Computed values

Calculations on CrSnF4 (C2/c) with r²SCAN+U yield an E<sub>f</sub> of -2.55 eV per atom.

Calculations on Ba<sub>2</sub>SnS<sub>4</sub> (#40) with r²SCAN+rVV10 and r²SCAN yield a single-crystal elastic constant C44 of 16.3 GPa, a single-crystal elastic constant C55 of 15.4 GPa and a single-crystal elastic constant C66 of 18.4 GPa.

Calculations on ZnCr<sub>2</sub>O<sub>7</sub> (#4) with r²SCAN (remark: signs depend on the cell's orientation) yield a piezoelectric stress constant (e<sub>14</sub>) of 0.01 C/m2, a piezoelectric stress constant (e<sub>16</sub>) of -0.01 C/m2, a piezoelectric stress constant (e<sub>21</sub>) of -0.30 C/m2, a piezoelectric stress constant (e<sub>22</sub>) of 0.21 C/m2, a piezoelectric stress constant (e<sub>23</sub>) of 0.05 C/m2 and a piezoelectric stress constant (e<sub>25</sub>) of 0.01 C/m2.

With r²SCAN+SOC, we obtain for holes in fresnoite (Ba<sub>2</sub>TiSi<sub>2</sub>O<sub>8</sub>) a thermoelectric power (TEP) at 600 K with doping of 1e+18 per cubic centimetre of 804 μV/K, a thermoelectric power (TEP) at 600 K with doping of 1e+19 per cubic centimetre of 605 μV/K, a thermoelectric power (TEP) at 600 K with doping of 1e+20 per cubic centimetre of 407 μV/K and a thermoelectric power (TEP) at 600 K with doping of 1e+21 per cubic centimetre of 207 μV/K.

Calculations on Nb4SiTe4 (Pbam) (at 300 K) with r²SCAN+rVV10 yield a frequency below which phonons contribute 50% of κ<sub>L</sub> of 43 cm^-1 and a frequency below which phonons contribute 90% of κ<sub>L</sub> of 135 cm^-1.

With HSE, we obtain for Na4PuO4(OH)3·2H2O (P-1) an ε<sub>∞</sub> of 2.46, a n of 1.57, a birefringence Δn of 0.056, an electronic zero-frequency reflectivity R(0) of 0.049 and an electronic contribution to the polarizability of 17.8 Å³ per formula unit.

Calculations on holes in rock-salt LuBi (#225) with r²SCAN+SOC (remark: The undoped crystal's own electrons and holes change the coefficient by 10 μV/K or more up to 10²¹ per cm³ at 300 K, up to 10²¹ at 600 K and up to 10²¹ at 900 K, and the second set's often at heavier doping and lower temperature too. Those values, of which some even have their sign reversed, hang on the overlap, and on giving electrons and holes the same relaxation time. r2SCAN can close a real gap. HSE06 gives these bands no gap) yield a thermoelectric power (TEP) at 900 K with doping of 1e+18 per cubic centimetre of -18 μV/K, a thermoelectric power (TEP) at 900 K with doping of 1e+19 per cubic centimetre of -18 μV/K, a thermoelectric power (TEP) at 900 K with doping of 1e+20 per cubic centimetre of -17 μV/K and a thermoelectric power (TEP) at 900 K with doping of 1e+21 per cubic centimetre of -3 μV/K.

With r²SCAN+U+rVV10 and HSE06, we obtain for CsMnI<sub>3</sub> (#194) a static dielectric constant of 8.7.

With r²SCAN+SOC, we obtain for IrSbSe<sub>4</sub> (#12) (remark: The undoped crystal's own electrons and holes change the coefficient by 10 μV/K or more up to 10¹⁸ per cm³ at 600 K and up to 10¹⁹ at 900 K, and the second set's often at heavier doping and lower temperature too. Those values hang on the gap, and on giving electrons and holes the same relaxation time. r2SCAN usually makes a gap too narrow. HSE06 gives these bands a gap of 0.95 eV) an undoped Seebeck coefficient along the best-conducting direction at 300 K of 740 μV/K, an undoped Seebeck coefficient along the best-conducting direction at 600 K of 306 μV/K, an undoped Seebeck coefficient along the best-conducting direction at 900 K of 139 μV/K, a Seebeck coeff. (intrinsic, 2nd most conductive direction, 300 K) of -894 μV/K, a Seebeck coeff. (intrinsic, 2nd most conductive direction, 600 K) of -212 μV/K and a Seebeck coeff. (intrinsic, 2nd most conductive direction, 900 K) of -14 μV/K.

Calculations on Ta2Pt3S8 (Pbam) with r²SCAN yield a Pt phonon band center of 128 cm^-1, a Ta phonon band center of 150 cm^-1 and a S phonon band center of 301 cm^-1.

Calculations on chalcopyrite ZnSnP<sub>2</sub> with r²SCAN yield a sum of the elastic compliance constants s<sub>11</sub> and s<sub>12</sub> at 0 K of 8.81 1/TPa, a 0 K compliance matrix element S<sub>13</sub> of -4.13 1/TPa and a 0 K compliance matrix element S<sub>33</sub> of 12.7 1/TPa.

With HSE06+SOC, we obtain for electrons in ordered MoSe<sub>0.5</sub>S<sub>1.5</sub> (#156) a thermoelectric power (TEP) at 300 K with doping of 1e+18 per cubic centimetre of -525 μV/K, a thermoelectric power (TEP) at 300 K with doping of 1e+19 per cubic centimetre of -327 μV/K, a thermoelectric power (TEP) at 300 K with doping of 1e+20 per cubic centimetre of -136 μV/K and a thermoelectric power (TEP) at 300 K with doping of 1e+21 per cubic centimetre of -51 μV/K.